Q: What does rev-vdW-DF2 give for SiH2I2 adsorbed on silicon-terminated TaSi2(10-12) after deposition of 11.8 at./nm² of silicon (supercell area of 1.53 nm²) (remark: this method missed its lab check on clean surfaces)?
A: The adsorption energy ΔE_ads (exothermic negative) is -0.70 eV.

Q: What does r2SCAN ΔSCF on r2SCAN+rVV10 geometries give for an O atom (in HO4Ru; bonded to Ru, and to Ge of the surface) of reacted RuO4 (turned into HO4Ru (with H from the slab, on Ge)) on OH- and H-passivated Ge(100)-2×1 (one of each per dimer, OH lining one side of the row and H the other) (adsorption density 0.78 nm⁻²) (remark: not checked against measurements; other products may be lower)?
A: The ΔBE(O 1s) vs. O bonded to Ru in RuO4(g) is -4.74 eV, the O 1s binding-energy shift excluding final-state relaxation, relative to O bound to Ru in gaseous RuO4 is -2.73 eV and the final-state effect on the O 1s core-electron binding energy shift from O bonded to Ru in gaseous RuO4 is -2.01 eV.